{"formula": "bare Mo(110)", "case": "band of the bend of CH bonded to two C and two Mo (mixed with the bend of CH bonded to two C and Mo; C-C stretch of CH bonded to two C and Mo; the 4th highest in wavenumber of 7 such; 2 modes per cell) at the reacting site before the step C5H5* + H* → CpH (earlier: CpH dissociates at a bond to H), 1.1 nm² cell", "xc": "r2SCAN+rVV10", "remark": "such values missed their lab check in r2SCAN+rVV10", "intensity-weighted band center in the harmonic approximation [cm^-1]": 1031}
{"formula": "HfZrO4", "sg": "Pc", "case": "Ti on Hf's site next to interstitial H, polar orthorhombic phase, Hf and Zr in alternate (001) planes, charge 0, C1 symmetry, local vibrational mode: the 3rd highest of 3, a bend or wag of H across its bond to O", "xc": "PBEsol at r2SCAN's lattice", "remark": "may lie within the host's longitudinal optical band", "harmonic wavenumber ν̃ [cm^-1]": 756}
{"formula": "Si(100)-(2×1), with one H on each dimer atom", "case": "band of the Hf-N stretch of N bonded to two C and Hf (mixed with the rock of CH3 bonded to C; 3 modes per cell) at the reacting site after the step Si-H* + Hf(NEtMe)4 → Si-Hf(NEtMe)3* + HNEtMe, 1.2 nm² cell", "xc": "r2SCAN+rVV10", "remark": "the product may have lower forms", "intensity-weighted band center in the harmonic approximation [cm^-1]": 580, "harmonic wavenumber with deuterium substituted for hydrogen [cm^-1]": 504}
{"formula": "cubic yttrium(III) oxide", "sg": "Ia-3", "case": "Si_Y, charge +2, C1 but nearly C2 symmetry, local vibrational mode: the 2nd highest of 4", "xc": "PBEsol at r2SCAN's lattice", "remark": "its lab check passed, but had no case like this", "harmonic wavenumber ν̃ [cm^-1]": 745}
{"formula": "clean Ru(0001)", "case": "band of the bend of CH bonded to two C and Ru (mixed with the antisymmetric deformation of CH3 bonded to C; C-C stretch of C bonded to two C and O; the highest in wavenumber of 4 such; one mode per cell) at the reacting site after the step Cu(acac)2 → Cu(acac)* + acac*, 1.0 nm² cell", "xc": "r2SCAN+rVV10", "remark": "such values missed their lab check in r2SCAN+rVV10; the product may have lower forms", "band position (harmonic approximation) [cm^-1]": 1404}
{"formula": "amorphous InGaZnO4 with 6.9 OH per nm²", "case": "band of the bend of OH bonded to Ga and In (the lower in wavenumber of 2 such; one mode per cell) at the reacting site before the step O-GaMe2* + H2O → O-GaMe(OH)* + CH4 (earlier: GaMe3 binds at O-H and loses Me as CH4), 1.2 nm² cell", "xc": "DFT (PBEsol)", "remark": "such values missed their lab check in r2SCAN+rVV10; one small patch, and a learned potential made the glass; noisy force constants", "band position (harmonic approximation) [cm^-1]": 807}
{"formula": "SiO2(101) (α-cristobalite, 4.9 single silanols/nm²)", "case": "band of the Si-O stretch of OH bonded to Si (mixed with the motion of the slab's own bonds; the higher in wavenumber of 2 such; 2 modes per cell) at the reacting site after the step O-SiMe3* + HfCl4 → O-HfCl3* + SiMe3Cl (earlier: SiMe3(NMe2) binds at O-H and loses NMe2 as HNMe2), 1.6 nm² cell", "xc": "r2SCAN+rVV10", "remark": "such values missed their lab check in r2SCAN+rVV10; the product may have lower forms", "intensity-weighted band center in the harmonic approximation [cm^-1]": 984, "harmonic wavenumber with deuterium substituted for hydrogen [cm^-1]": 959}
{"formula": "A-lanthanum(III) oxide", "case": "N_O-Si_La complex, charge +2, at a 4-fold site of O, C1 symmetry, local vibrational mode: the highest of 5, shared by the defect's N and Si", "xc": "RPBE at r2SCAN's lattice", "remark": "its lab check passed, but had no case like this", "harmonic wavenumber ν̃ [cm^-1]": 832}
{"formula": "clean Ir(111)", "case": "band of the C-C stretch of CH bonded to two C and Pt (the 2nd highest in wavenumber of 3 such; one mode per cell) at the reacting site after the step Pt(MeCp)Me3 → C9H15Pt* + H* (Pt(MeCp)Me3 dissociates at a C-H bond of the ring's methyl), 1.0 nm² cell", "xc": "rev-vdW-DF2", "remark": "such values missed their lab check in r2SCAN+rVV10; the product may have lower forms", "band position (harmonic approximation) [cm^-1]": 1358}
{"formula": "NH2/NH-terminated β-Si3N4(0001) (6.0 NH2 nm⁻², 6.0 NH nm⁻²)", "case": "band of the rock of CH2 bonded to C and N (mixed with the rock of CH3 bonded to C; the lower in wavenumber of 2 such; one mode per cell) at the reacting site after the step N-Hf(NH2)(NEtMe)2* + NH3 → N-Hf(NH2)2(NEtMe)* + HNEtMe (earlier: Hf(NEtMe)4 binds at N-H and loses NEtMe as HNEtMe, then NH3 replaces the grafted group's NEtMe with NH2, releasing HNEtMe), 1.5 nm² cell", "xc": "r2SCAN+rVV10", "remark": "such values missed their lab check in r2SCAN+rVV10; the product may have lower forms", "band position (harmonic approximation) [cm^-1]": 798, "harmonic wavenumber with deuterium substituted for hydrogen [cm^-1]": 587}
{"formula": "amorphous HfO2 surface carrying 6.7 × 10¹⁴ OH/cm²", "case": "band of the symmetric Hf-O stretch of OH bonded to two Hf (mixed with the Hf-O stretch of OH bonded to Hf; one mode per cell), 1.2 nm² cell", "xc": "DFT (PBEsol)", "remark": "such values missed their lab check in r2SCAN+rVV10; one small patch, and a learned potential made the glass; less sure, as it couples to atoms that were held", "band position (harmonic approximation) [cm^-1]": 510}
{"formula": "gallium monoarsenide", "case": "C_As-Te_As complex, charge 0, Cs symmetry, local vibrational mode: the 3rd highest of 3, mainly a stretch of Ga-C", "xc": "HSE06 at r2SCAN's lattice", "harmonic mode frequency ω (64-site supercell, Brillouin zone sampled at one point) [cm^-1]": 563}
{"formula": "4H-carborundum", "case": "B_Si-O_i complex, 4H polytype, charge -1, Cs symmetry, local vibrational mode: the 5th highest of 5, mainly a stretch of C-B, in a phonon gap", "xc": "DFT (r2SCAN)", "remark": "its lab check passed, but had no case like this", "harmonic wavenumber ν̃ [cm^-1]": 656, "ω_harm (defect B: ¹¹B → ¹⁰B) [cm^-1]": 670, "harmonic wavenumber for ¹²C → ¹³C isotopic substitution at a site 1.75 Å from the B atom of the defect [cm^-1]": 650}
{"formula": "cubic boron monoarsenide", "case": "C_As-H_i complex, charge 0, C3v symmetry, local vibrational mode: the 2nd highest of 9, shared by the defect's H and C, 2-fold degenerate", "xc": "HSE06 at r2SCAN's lattice", "harmonic mode frequency ω (64-site supercell, Brillouin zone sampled at one point) [cm^-1]": 793}
{"formula": "bare GaN(10-10) surface", "case": "band of the rock of CH3 bonded to N (mixed with the antisymmetric deformation of CH3 bonded to N; the highest in wavenumber of 3 such; 4 modes per cell) at the reacting site after the step Hf(NMe2)4 → Hf(NMe2)3* + NMe2*, 1.0 nm² cell", "xc": "r2SCAN+rVV10", "remark": "the product may have lower forms", "intensity-weighted band center in the harmonic approximation [cm^-1]": 1261, "harmonic wavenumber with deuterium substituted for hydrogen [cm^-1]": 1184}
{"formula": "magnesium monoxide", "case": "Ga_Mg-H_i complex, charge 0, C3v symmetry, local vibrational mode: the 2nd highest of 2, a bend or wag of H across its bond to Ga, 2-fold degenerate", "xc": "DFT (r2SCAN)", "harmonic wavenumber ν̃ [cm^-1]": 1159, "harmonic vibrational wavenumber (fewer displacements, as in the comparison of functionals) [cm^-1]": 1161, "harmonic wavenumber with deuterium substituted for the hydrogen atom of the defect [cm^-1]": 867}
{"formula": "wurtzite ZnO", "sg": "P63mc", "case": "Al on Zn's site next to Sn on Zn's site, charge +1, Cs symmetry, local vibrational mode: the 3rd highest of 7", "xc": "DFT (r2SCAN)", "remark": "its lab check passed, but had no case like this; the structure may be metastable in r2SCAN", "harmonic wavenumber ν̃ [cm^-1]": 691}
{"formula": "α-Al2O3(0001) (hydroxylated, bridging OH: 15.3 nm⁻²)", "case": "gain peak (mostly the O-H stretch of hydrogen-bonded OH bonded to two Al; the higher in wavenumber of 2 such) in the infrared difference spectrum (after less before, reacting groups only, field normal to the surface, 20 cm-1 line width) of the step O-H* + SiPh(OMe)3 → O-SiPh(OMe)2* + MeOH, 1.4 nm² cell", "xc": "r2SCAN+rVV10", "remark": "such values missed their lab check in r2SCAN+rVV10; the product may have lower forms", "band position (harmonic approximation) [cm^-1]": 3772}
{"formula": "indium monophosphide", "case": "N_P-S_P complex, charge +1, Cs symmetry, local vibrational mode: the highest of 3, mainly a stretch of In-N", "xc": "DFT (r2SCAN)", "harmonic wavenumber ν̃ [cm^-1]": 458, "harmonic mode frequency ω (64-site supercell, Brillouin zone sampled at one point) [cm^-1]": 461, "harmonic vibrational frequency with the defect's ¹⁴N replaced by ¹⁵N [cm^-1]": 443}
{"formula": "aluminium nitride", "case": "N_i-N_i complex, charge -1, C1 symmetry, local vibrational mode: the 2nd highest of 3 found about its light atoms, mainly a stretch of N-N", "xc": "RPBE at r2SCAN's lattice", "remark": "the defect has a further local mode, which wasn't calculated", "harmonic wavenumber ν̃ [cm^-1]": 1105}
{"formula": "Si0.75Ge0.25(001) slab with 2×1 reconstruction and H passivation of the remaining surface sites", "case": "band of the antisymmetric Si-H stretch of SiH3 bonded to Si (4 modes per cell) at the reacting site after the step Si2H6(g) → SiH3* + SiH3* (at the two atoms of one dimer (bare Si and bare Si)), 2.4 nm² cell", "xc": "DFT (PBEsol)", "remark": "the product may have lower forms", "intensity-weighted band center in the harmonic approximation [cm^-1]": 2142}
{"formula": "W(110), with half a layer of O in threefold hollows (2×1)", "case": "band of the Hf-O stretch of O bonded to Hf and two W (mixed with the W-O stretch of O bonded to Hf and two W; one mode per cell) at the reacting site after the step HfCl4 → HfCl3* + Cl*, 1.1 nm² cell", "xc": "r2SCAN+rVV10", "remark": "such values missed their lab check in r2SCAN+rVV10; the product may have lower forms", "band position (harmonic approximation) [cm^-1]": 658}
{"formula": "germanium", "case": "B_Ge-F_i complex, at the measured lattice, charge 0, Cs symmetry, local vibrational mode: the 2nd highest of 4, an asymmetric Ge-B-Ge stretch", "xc": "hybrid DFT (HSE06)", "harmonic mode frequency ω (64-site supercell, Brillouin zone sampled at one point) [cm^-1]": 599}
{"formula": "diamond (111) slab with every top-layer C capped by a single H", "case": "band of the rock of CH3 bonded to N (mixed with the antisymmetric N-C stretch of CH3 bonded to N; the 3rd highest in wavenumber of 4 such; 6 modes per cell) at the reacting site after the step C-H* + Hf(NMe2)4 → C-Hf(NMe2)3* + HNMe2, 0.9 nm² cell", "xc": "r2SCAN+rVV10", "remark": "the product may have lower forms", "intensity-weighted band center in the harmonic approximation [cm^-1]": 1076, "harmonic wavenumber with deuterium substituted for hydrogen [cm^-1]": 828}